Simulation summary

crystal; symmetry; theory; spectral width of the indefinite-permittivity range [eV]; average interband contribution to Im(ε) in the 800–2500 nm range
monoclinic ScPd₈Ag₂; C2/m, #12; DFT-r2SCAN; 0.00; 44
hexagonal V₅Si₃B; P6₃/mcm, #193; DFT-r2SCAN; 0.00; 47
tetragonal Sr₂Zn₃In₄Al; P-4m2, #115; DFT-r2SCAN; 0.00; 19
rhombohedral Ti₅CN₄; R-3m, #166; DFT-r2SCAN; 0.00; 12
Sr2Ni2In3; C2/m; DFT-r2SCAN; 0.00; 31
hexagonal Sc₆WBi₂; P-62m, #189; DFT-r2SCAN; 0.00; 26
tetragonal TiCo₆Al; P4/mmm, #123; DFT-r2SCAN; 0.00; 49
monoclinic La₆CoIn; C2/m, #12; DFT-r2SCAN; 0.00; 50
hexagonal YScCTe; P-6m2, #187; DFT-r2SCAN; 0.00; 5.4
rhombohedral Sc₄Pd₂Ga; R-3m, #166; DFT-r2SCAN; 0.00; 35
rhombohedral La₂Rh₇; R-3m, #166; DFT-r2SCAN; 0.00; 54
orthorhombic CaAuZn₃; Cmcm, #63; DFT-r2SCAN; 0.00; 38
tetragonal Ca₃MgPd₄; P4/mmm, #123; DFT-r2SCAN; 0.00; 32
tetragonal Sc₂Mg₃AgAu₂; P-4m2, #115; DFT-r2SCAN; 0.00; 38
orthorhombic La₃AuN; Ima2, #46; r2SCAN+rVV10; 0.00; 27
Mg5Zn4; P63/mcm; DFT-r2SCAN; 0.00; 78
tetragonal Zr₆AgAu; I4/mmm, #139; DFT-r2SCAN; 0.00; 48
tetragonal BaMgRhSi; P4/nmm, #129; DFT-r2SCAN; 0.00; 26
TiMo3B4; Amm2; DFT-r2SCAN; 0.00; 42
orthorhombic Y₃Mg₄Cu₄; Immm, #71; DFT-r2SCAN; 0.00; 41
tetragonal MgInSn₂; P4/mmm, #123; DFT-r2SCAN; 0.00; 51
Ca4In2Al; R-3m; DFT-r2SCAN; 0.00; 33
monoclinic Ca₂Pd₂Al₃; C2/m, #12; DFT-r2SCAN; 0.00; 32
La2Sn5Ge; I4mm; DFT-r2SCAN; 0.00; 76